First-principles data

1. In-Ga-Zn oxide (amorphous, 1:3:6 metal atomic ratio), Zn atom (with a share of the trapped electrons; neighbours O at 1.90, 2.06 and 2.10 Å; nearest metal In at 2.58 Å; 5.87 Å from the defect) at an O vacancy holding one H (charge -1; as H on metal; the missing O was bonded to 1 In, 1 Ga and 1 Zn; nearest metals Ga at 2.1 Å, Zn at 2.3 Å, Zn at 3.1 Å, In at 3.4 Å and Zn at 3.5 Å): LAK on r²SCAN geometries (remark: such values missed their lab check; a learned potential made the glass; it may ionize in a larger cell; metals trap two of the electrons, and in HSE06 such forms are almost never as stable as charge +1; the sign means little, as η is near 1) ⁶⁷Zn quadrupolar coupling constant C_Q -17.8 MHz, EFG asymmetry parameter η 0.86
2. freestanding (1̄11)-oriented monoclinic ZrO₂ (P21/c) thin film with a thickness of 5 cation layers, uncovered surfaces: r²SCAN+rVV10 (remark: this method missed its lab check) bulk-referenced out-of-plane strain between cation planes 1 and 2 (labeled from the surface, two-face average) 0.5 %, bulk-referenced out-of-plane strain between cation planes 2 and 3 (labeled from the surface, two-face average) 0.2 %
3. Gd,Si-codoped m-HfO₂ (P21/c), 12.5% Gd and 6.25% Si per cation site, compensating V_O on 3.12% of O sites, relaxed lattice parameters and positions (zero stress), one Hf₂₆Gd₄Si₂O₆₂ SQS, no configurational averaging: LDA (remark: not checked against measurements) shortest edge length of the pseudo-cubic unit cell 5.152 Å, intermediate edge length of the pseudocubic cell 5.154 Å, length of the longest pseudocubic cell edge 5.226 Å
4. dipolar dissociation (DD) of an isolated Sc(SiH₃)₃ molecule by electron impact to give SiH₃⁻ and isomerized Sc(SiH₃)₂⁺: CCSD(T)//ωB97X-D3(BJ) (remark: not checked against measurements) reaction threshold energy from thermochemistry at 0 K 7.43 eV
5. MoO(HCl)(NH)Cl* dissociation to MoO(NH)Cl* + HCl* on β-Mo₂N(001) (Mo/N termination): optB88-vdW//rev-vdW-DF2 (remark: this method puts whole depositions too far uphill) reaction energy at infinite separation of the adsorbed species -0.03 eV
6. Cl-covered RuAl(110) at a coverage of 8.0 Cl atoms/nm², starting from the clean surface, cell area 1.00 nm²: rev-vdW-DF2//r²SCAN+rVV10 (remark: r2SCAN+rVV10 missed its lab check on level shifts; r2SCAN+rVV10's magnetism here may be an artefact) work function Φ 5.01 eV, work function change relative to the unmodified surface 0.09 eV
7. OH-terminated amorphous InGaZnO₄ (6.9 OH nm⁻²), surface Ga atom (bonded to 3 O, and to C of the adsorbate; 1.1 Å below the adsorbate-free surface's top heavy atom) beside intact adsorbed CF2, adsorbed at an areal density of 0.86/nm²: r²SCAN+rVV10 (remark: one small patch, and a learned potential made the glass; the surface is metastable, as it has a lower form; a bond of the surface opens) smallest bond length d(Ga–O) 1.81 Å, longest Ga–O bond length 1.93 Å, bond length between surface Ga and adsorbate C 2.01 Å
8. gas-phase dissociative ionization e⁻ + TaCl4(NHtBu) → TaCl4 + NHtBu⁺ (rearranged) + 2 e⁻: r²SCAN-D4//ωB97X-D3(BJ) (remark: not checked against measurements) reaction threshold energy from thermochemistry at 0 K 8.40 eV
9. free-standing (011) slab of polar orthorhombic (Pca21) HfO₂ with 8 cation layers, top and bottom surfaces each losing 2 O per 37 Å² cell and gaining 2 F per O lost, polar direction c: r²SCAN+rVV10 (remark: not checked against measurements) cation layer 7 effective coordination number (layers numbered from the +P face) 6.6, cation layer 8 effective coordination number (layers numbered from the +P face) 5.7
10. dissociative electron capture by gaseous SiClI₂ to give SiI₂ + Cl⁻: r²SCAN-D4//ωB97X-D3(BJ) (remark: not checked against measurements) reaction threshold energy from thermochemistry at 0 K -0.38 eV
11. am-Ga₂O₃, H atom (neighbours Ga at 1.56 Å (which has 3 O); nearest O at 2.75 and 2.79 Å) at an O vacancy holding one H (charge +1; as H on metal; the missing O was bonded to 3 Ga; nearest metals Ga at 1.9 Å, Ga at 2.2 Å, Ga at 2.3 Å, Ga at 3.3 Å and Ga at 3.7 Å): HSE06 on r²SCAN geometries (remark: such values missed their lab check, which had only other elements; a learned potential made the glass) C_Q(²H) 0.083 MHz, EFG asymmetry parameter η 0.07
12. wurtzite AlN alloyed with Ca and V at 8.33% and 4.17% of the cation sites, respectively, relaxed lattice parameters and positions (zero stress), one Al₄₂Ca₄V₂N₄₈ SQS, no configurational averaging: r²SCAN+rVV10 mean Born effective charge of aluminum at right angles to the c axis 2.59 e, Z*_33(Al), mean, with axis 3 along c 2.73 e, mean Born effective charge of calcium at right angles to the c axis 2.23 e, Z*_33(Ca), mean, with axis 3 along c 2.27 e, mean Born effective charge of vanadium at right angles to the c axis 3.02 e, Z*_33(V), mean, with axis 3 along c 3.57 e